Computed values

Formula & Space group & Functional & Volume [Å³/atom] \\
\hline
TaPt & Pm-3m & r²SCAN & 16.9 \\